At the PET-OMAD-S (machine-learned potential) level, TiMoC (space group Cm) shows a polycrystalline shear modulus in the Voigt-Reuss-Hill approximation of 118.6 GPa, a Hill-averaged Young's modulus of 304.1 GPa, a ν (Hill average) of 0.282, an isotropic aggregate VP of 7.464 km s⁻¹, an aggregate shear-wave velocity VS of 4.113 km s⁻¹ and an elastic Debye temperature θD of 591.2 K.